Calculated properties

Formula; Symmetry; Functional; Remark; Enthalpy of formation [eV/atom]
Li3NbO4; I-43m; revTPSS; doubtful: it includes the strain energy of another functional's geometry; -2.3
K₄FeOsRu₂O₁₂; #160; GAM; doubtful: it includes the strain energy of another functional's geometry; -0.9